Computed values

Mg<sub>2</sub>PdGa<sub>3</sub> in Cmcm was studied in r2SCAN, where its α<sub>sol</sub> (flat surface) equals 28 %, its LSPR quality factor −ε′/ε″ (λ = 300 nm) equals 0.90, its reflectivity at 300 nm equals 62 %, its light transmittance τ<sub>v</sub> of a layer of thickness 10 nm under daylight illumination equals 15 % and its absolute reflectance anisotropy between polarizations at 300 nm equals 4 points.
Within r²SCAN+rVV10, from the optical spectrum, AcTeSe in P4/nmm is found to have a Drude plasma frequency of 5.16 eV.
Within RPBE, NaZnP in P4/nmm (compare: structure) is found to have a RPBE band gap of 0.92 eV.
Within r2SCAN, NaAlS2 in I-4m2 is found to have a magnetic moment of 0.00 μB/atom.
Within r2SCAN, ScCl<sub>3</sub> in Immm is found to have an E<sub>form</sub> of -2.39 eV atom⁻¹. When ScCl3 (rhombohedral, R-3) is measured, the formation enthalpy is -918.8 kJ/mol, or -2.381 eV/atom (298 K).
Cu<sub>2</sub>ZnGa<sub>2</sub>Se<sub>5</sub> in C2 was studied in HSE06, where its calculated electronic band gap equals 1.40 eV.
Within r2SCAN, LaCu<sub>6</sub>P<sub>2</sub> in P4/mmm is found to have an E<sub>form</sub> of -0.44 eV atom⁻¹.
Within r2SCAN, Rb<sub>2</sub>CaSnF<sub>6</sub> in R-3 is found to have a magnetic moment of 0.00 μB/atom.